First-principles data

Compound; Case; Theory; Y-O Wiberg bond order (bond to the leaving group); Intrinsic atomic orbital charge on the central Y [e]; Intrinsic atomic orbital charge on the leaving O [e]
the second intermediate in the aqueous cleavage of the Y-O bond of YF2(H2O)-OY(OH)2(H2O) (a cluster model of Y2O3) by H2O2 (keeping its O-O bond); "3 further explicit waters, etchant at 1 mol/L, a path on which the metal first binds the new group; at this point: with the bond whole and a new group other than water on the metal"; ωB97M-V/SMD//B3LYP-D4; 0.49; 1.50; -0.83